At the r²SCAN on r²SCAN+rVV10 geometries level, an Al atom (bonded to 3 Cl, and to 3 O of the surface) of intact adsorbed Al2Cl6 on hydroxyl-covered (0001) face of alpha-Al₂O₃ bearing 15.3 bridged OH groups per square nanometre (adsorbed at an areal density of 0.73/nm²) (remark: partly dissociated, with a bond stretched by over 18%) shows a Bader effective charge of aluminum in the ground state of 2.47 e, a Q_Bader of Al (final state, incl. core-hole charge) of 2.69 e and a core-hole-induced increase in the adsorbate's Bader electron count (overestimates CT) of 0.28.

At the transition-state theory on rev-vdW-DF2 on r²SCAN+rVV10 geometries level, one N2 molecule in amorphous Hf2Si2O5N2 (remark: not checked against measurements; a learned potential made the glass; for the intact gas, which may also react with the glass; uncertain by an order of magnitude or more; a real film may be far more permeable; in some cells the barrier is only a lower bound for its path, or the gas is partly an ion, which semilocal DFT favours) shows a base-10 logarithm of the dilute-gas permeability P in mol/(m s Pa) at 25 °C, median across 5 cells of -64.2, a base-10 logarithm of the dilute-gas permeability P in mol/(m s Pa) at 200 °C, median across 5 cells of -46.3, a base-10 logarithm of the dilute-gas permeability P in mol/(m s Pa) at 400 °C, median across 5 cells of -37.2 and a base-10 logarithm of the dilute-gas permeability P in mol/(m s Pa) at 900 °C, median across 5 cells of -27.9.

According to rev-vdW-DF2, solid Mo(dmamp)2(NtBu)2 (hypothetical molecular crystal, P1̄, primitive cell containing 2 f.u., structure prototype: the W analog) (remark: this method missed its lab check on differences between like compounds; melting and decomposition are ignored; this method overstates metal-organics' vapor pressures, on average over tenfold; this functional's sublimation energies depend on the pseudopotentials) has a log₁₀(P_sat/Pa) at 25 °C of -3.9, a log₁₀(P_sat/Pa) at 100 °C of 0.5, a log₁₀(P_sat/Pa) at 150 °C of 2.6, a log₁₀(P_sat/Pa) at 200 °C of 4.2 and a sublimation point at 1 Torr of 411 K.

According to HSE06-D3(BJ)//r²SCAN+rVV10, the ligand transfer Cl* + H(Me2amd) → Me2amd* + HCl (Me2amd = N,N'-dimethylacetamidinate), which hands Me2amd to a top Hf atom (originally bonded to 4 O and 3 Cl) on Cl-terminated m-HfO₂(1̄11) (9.2 Cl nm⁻²) (surface area of 1.31 nm² per cell) (remark: not checked against measurements; includes the strain of a crowded layer) has an adsorption energy E_ads prior to reaction, with negative values for exothermic adsorption of -0.56 eV and a reaction energy ΔE = E(separated products) − E(separated reactants), lowest-energy surface structure found of 0.99 eV.

At the ωB97M-V/C-PCM//B3LYP-D4 level, HF₂⁻ attack on a WO₂(OH)-OWO₂OH cluster representing WO₃ with W–O bond rupture in aqueous medium (6 additional explicit water molecules, 1 M etchant, pathway in which the metal first binds the incoming group) (remark: this method missed its lab check; includes the metal's uptake of water; the metal may hold too few waters; forms with a further bridge, which can be much lower, were left out) shows a G(reactant complex) − G(separated reactants) at 25 °C of -126.2 kJ mol⁻¹, a ΔG at 25 °C from the separated reactants to the first transition state (W–F bond formation with hydrogen transfer) of -104.0 kJ mol⁻¹, a Gibbs free energy of the first intermediate (bond intact, new non-water ligand on the metal) relative to the separated reactants at 25 °C of -142.7 kJ mol⁻¹, a free energy of the second transition state (W–F bond formation and hydrogen transfer) with respect to the isolated reactants at 25 °C of -116.9 kJ mol⁻¹, a second-intermediate free energy referenced to the free reactants (bond not yet broken, entering group other than water bonded to the metal, 25 °C) of -164.4 kJ mol⁻¹ and a ΔG‡ for W-O bond cleavage via TS3 measured from the separated reactants at 25 °C of -98.5 kJ mol⁻¹.

At the DFT-r2SCAN level, an O atom (bonded to 2 In and 2 Zn; 2.62 Å from the defect) at interstitial H (charge +1; as a hydroxyl; nearest metals Zn at 2.4 Å, Zn at 2.5 Å, Zn at 2.5 Å, Zn at 2.6 Å and In at 2.7 Å) in In-Zn-O in the amorphous phase (In:Zn at. ratio 1:5) (remark: not checked against measurements; a learned potential made the glass; without the cell's charged background, about 0.2 eV higher per unit of positive charge; with the core hole its sign may differ) shows an initial-state O 1s core-level shift (CLS) from the mean O binding energy in the defect-free film of 0.01 eV and an O 1s binding energy shift in the initial-state approximation, relative to the same atom without the defect of -0.12 eV.

At the r²SCAN ΔSCF on r²SCAN+rVV10 geometries level, a Xe atom (no bond to the surface) of reacted XeF2 (split into Xe (with no bond to the surface), CH3F (with CH3 from the slab, with no bond to the surface) and F (on Si)) on Si(111) surface with each topmost Si atom capped by one CH₃ (adsorbed at an areal density of 0.87/nm²) (remark: its lab check passed, but had no case like this; other products may be lower) shows a Xe 3d5/2 core ionization energy (relative to the vacuum level of the surface with no adsorbate, calibrated using one experimental peak) of 675.32 eV.

At the PBEsol ΔSCF on r²SCAN+rVV10 geometries level, a C atom (in C5H5Mg; bonded to H, 2 C and Mg; one of 5 alike) of the adsorbed product of the step O-H* + MgCp2 → O-Mg(C5H5)* + CpH on hydroxyl-covered β-Ga₂O₃(010) slab with 5.8 terminal and 5.8 bridging OH per nm² of surface (adsorbed at an areal density of 0.73/nm²) (remark: its lab check passed, but had no case like this; the product may have lower forms) shows a C 1s core ionization energy (relative to the vacuum level of the surface with no adsorbate, calibrated using one experimental peak) of 288.88 eV.

At the rev-vdW-DF2 level, bond cleavage in H₂O* yielding OH* and H* on the (101̄5) facet of Ru after preadsorption of 1.8 C5H4Et per nm² (in-plane cell area 1.69 nm²) (remark: this method missed its lab check on clean surfaces' barriers; the clean surface's cell may differ in width) shows a change in apparent activation energy relative to the clean surface, both measured from the gas phase of 0.23 eV.

According to PBE0-D3(BJ), the gas-phase reaction Zn(C2H5)2 → ZnH(C2H5) + C2H4 (remark: the same calculation in ωB97M-V missed its lab check on main-group barriers) has a ΔH‡(298 K), single step of 183.7 kJ mol⁻¹ and an activation entropy at 298 K and 1 bar (one step) of -15 J/(mol K).

According to r²SCAN on HSE06 geometries, Ti_Hf-V_Hf in HfSiO₄ (I4₁/amd, no. 141) (defect charge -1, electron spin 1/2, point symmetry ~C1) (remark: this charge is never the stable one) has a combined contribution of all hafnium atoms to the net spin magnetisation of -0.01 electrons, a combined contribution of all oxygen atoms to the net spin magnetisation of 1.02 electrons, a combined contribution of all silicon atoms to the net spin magnetisation of -0.01 electrons and a combined contribution of all titanium atoms to the net spin magnetisation of 0.00 electrons.

At the LAK on r²SCAN geometries level, InAs (F-43m) with Pb on 3.12% of the In sites (5.6×10²⁰ cm⁻³) (periodic array of neutral dopants, at the undoped r2SCAN+rVV10 lattice, no spin-orbit coupling) (remark: not checked against measurements; its carriers are neither clearly free nor bound) shows a supercell magnetic moment per dopant atom of 0.92 μ_B, a local magnetic moment of Pb of 0.11 μ_B and a magnetic moment on the nearest neighbors of Pb of 0.36 μ_B.

According to r²SCAN+rVV10, the band of the C-H stretch of CH bonded to two C and Hf (4 modes per cell) at the reacting site after the step O-H* + Hf(MeCp)2Me(OMe) → O-Hf(MeCp)Me(OMe)* + MeCpH on α-cristobalite SiO₂(101) with a single-silanol density of 4.9 nm⁻² (in-plane cell area of 1.6 nm²) (remark: such values missed their lab check in r2SCAN+rVV10; the product may have lower forms) has an ω_harm (lowest mode of the band) of 3194 cm-1 and a harmonic vibrational frequency of the band's highest mode of 3222 cm-1.

According to ωB97M-V//ωB97X-D3(BJ), the gas-phase protolysis IrCl(CO)3 + H2O2 → Ir(OOH)(CO)3 + HCl (remark: this method missed its lab check on transition metals' reaction enthalpies) has a ΔHr(T = 298 K) of 71.5 kJ mol⁻¹, a ΔG of reaction at 100 °C and 1 bar of 74.1 kJ mol⁻¹, a ΔG of reaction at 200 °C and 1 bar of 74.7 kJ mol⁻¹, a ΔG of reaction at 300 °C and 1 bar of 75.1 kJ mol⁻¹ and a ΔG of reaction at 400 °C and 1 bar of 75.3 kJ mol⁻¹.

According to PW6B95-D3(BJ)//ωB97X-D3(BJ), the gas-phase protolysis TaH2Cp2F + HF → TaHCp2F2 + H2 (remark: the same calculation in ωB97M-V missed its lab check on activation energies) has a ΔH‡(298 K) relative to separated reactants on the singlet surface of 37.7 kJ mol⁻¹.

At the DD-PBE0 on HSE06 geometries level, Ag_Zn-Na_Zn in ZnO (charge -1, spin 1/2, about Cs symmetry, nucleus: O with 3 Zn at 1.94 to 1.95 Å and 1 Ag at 2.26 Å, 2.26 Å from the atom with the most spin, mean of 2 alike) (remark: sensitive to the k-mesh) shows a ¹⁷O isotropic hyperfine coupling constant of -22.4 MHz, a ¹⁷O anisotropic HFCC A_aniso (A∥ = A_iso + 2A_aniso) of -14.6 MHz and a net spin within the atom's Voronoi cell of 0.084 electrons.